Calculated properties

formula  symmetry  functional  remark  net magnetization [μ_B/atom]
monoclinic SrBi2O4 (strontium bismuth oxide)  C2/m, #12  HSE06+D3  -  0.00
orthorhombic Mg2Ag5Sn intermetallic  Pbam, #55  r²SCAN  -  0.00
tetragonal Pb16Ti15RuO48 (lead titanium ruthenium oxide)  I4/mmm, #139  r²SCANh  the magnetic order is undecided  0.03
orthorhombic PrNiRh intermetallic  Imma, #74  r²SCAN  4f moments left out  0.00
monoclinic Pd5Pt5Al2 intermetallic  C2/m, #12  r²SCAN  -  0.00
TaMoSe2S2  P-6m2  r²SCAN+D4  the magnetic order is undecided  0.11
orthorhombic Sc3AlB4 (scandium aluminum boride)  Pmmm, #47  r²SCAN  -  0.00
tetragonal BeHfTe (beryllium hafnium telluride)  P4/nmm, #129  r²SCAN+rVV10  -  0.00
tetragonal Hg2SnSe4 (mercury tin selenide)  I-4, #82  r²SCAN+rVV10  -  0.00
orthorhombic Ba2Pt5Ge3 (barium platinum germanide)  Ibam, #72  r²SCAN  -  0.00
monoclinic Y6Pd2C (yttrium palladium carbide)  P21/c, #14  HSE  -  0.00
orthorhombic Ag3Sn2 intermetallic  Pnma, #62  r²SCAN+rVV10  -  0.00
monoclinic Y4Ga2O9 (yttrium gallium oxide)  P21/c, #14  r²SCAN  -  0.00
trigonal ZrW2O8 (zirconium tungsten oxide)  P-3m1, #164  rev-vdW-DF2  -  0.00
rhombohedral Ba4ZrTi3O12 (barium zirconium titanium oxide)  R3m, #160  HSE  -  0.00
La32N31Te  Pm-3m  r²SCAN  -  0.00
tetragonal Cu2BeSnTe4 (copper beryllium tin telluride)  I-4, #82  HSE  -  0.00
YAgGe  P-62m  r²SCAN  -  0.00
triclinic Li2NiW2O8 (lithium nickel tungsten oxide)  P-1, #2  r²SCAN+U  -  0.00
triclinic La8V7WO32 (lanthanum vanadium tungsten oxide)  P1, #1  HSE  the magnetic order is undecided  0.02
cubic AgCu7Sb8F48  Fm-3m, #225  r²SCAN  the magnetic order is undecided  0.00
Tl2SnAs2O6  P-3m1  r²SCAN+rVV10  -  0.00
orthorhombic NaP5 (sodium phosphide)  Pnma, #62  r²SCAN+rVV10  -  0.00
triclinic CrZr7(P2O7)8  P-1, #2  PBE0  the magnetic order is undecided  0.03